Calculated properties

r²SCAN run on B substituting for Si at the tetragonal MoSi₂(110)/Ti-terminated TiN(111) coincidence interface, most stable solute position, Γ = 1/0.71 atoms/nm², 4:9 interface supercell, twisted by 0.1°, TiN lattice strained 0.9% and 0.6% (remark: an idealized interface, with no sites tried inside the TiN) finished: d_min(B-Mo) at the B solute = 2.29 angstrom, d_min(B-Si) at the B solute = 2.32 angstrom, d_min(B-Ti) at the B solute = 2.34 angstrom, Bader charge of the B solute = -0.83 e, Hirshfeld magnetic moment of the B solute = 0.00 Bohr magnetons, site volume of the B solute from Voronoi tessellation = 11.4 Å^3